DFT results

According to DFT-r2SCAN, the bound H–vacancy pair, with the vacancy on the N site, in Ta5N6 (tantalum nitride) (space group P63/mcm, hexagonal) (H at a site neighboring 4 Ta) (remark: the real crystal is probably full of vacancies, unlike this ideal one) has a H vibrational energy ħω (lowest of three modes, frozen host lattice) of 67 meV, an intermediate ħω of the three localized H modes in a rigid host lattice of 151 meV and an energy of the highest of the three local vibrational modes of H in a frozen host lattice of 151 meV.